We ran r2SCAN+rVV10 on amorphous As0.39Te0.33Se0.28 (remark: a learned potential made the glass; this method failed its lab check; its conductivities tend to be low) and found that its Allen-Feldman thermal conductivity at 100 K is 0.128 W/mK, its Allen-Feldman thermal conductivity at 150 K is 0.133 W/mK, its Allen-Feldman thermal conductivity at 200 K is 0.135 W/mK, its Allen-Feldman thermal conductivity at 250 K is 0.136 W/mK, its Allen-Feldman thermal conductivity at 400 K is 0.137 W/mK and its Allen-Feldman thermal conductivity at 500 K is 0.138 W/mK.